1. YbCN3H3 (space group P63/m, #176): DFT-r2SCAN formation energy from the elements -0.6 eV per atom
2. La2Cr3O12 (space group Fddd, #70): DFT-r2SCAN E_hull 0.0 meV/atom, crystal binding energy relative to isolated atoms 5.58 eV per atom, ρ 3.87 g/cm³
3. Hf4Mn3Ir (space group Pmmm, #47): DFT-r2SCAN Ir magnetic moment 0.21 Bohr magnetons
4. Nb7Ru (space group I4/mmm): DFT-r2SCAN imaginary dielectric function ε2 (interband only) at 0.5 eV 98, imaginary dielectric function ε2 (interband only) at 0.75 eV 72, imaginary dielectric function ε2 (interband only) at 1 eV 49, imaginary dielectric function ε2 (interband only) at 1.25 eV 38, imaginary dielectric function ε2 (interband only) at 1.5 eV 32, imaginary dielectric function ε2 (interband only) at 2 eV 29